First-principles data

| Compound | System | Method | Remark | log10 of the rate constant from the adsorbed state in s⁻¹ at 250 °C |
|---|---|---|---|---|
| bare Cu(111) surface | reaction HfCp(NMe2)3 → Hf(C5H5)(NMe2)2* + NMe2* (HfCp(NMe2)3 = (cyclopentadienyl)tris(dimethylamido)hafnium) at a full inhibitor layer of 1-hexyne (bound by BuCCH → C6H9* + ½ H2; 6.1 per nm²), less one molecule per cell,, 1.48 nm² supercell, gas pressure 10 Pa | transition-state theory on optB88-vdW//r2SCAN+rVV10 | not checked against measurements; a surface atom is drawn up, over an unknown barrier; from a constrained structure, not a true saddle; with estimated vibrations | -32.9 |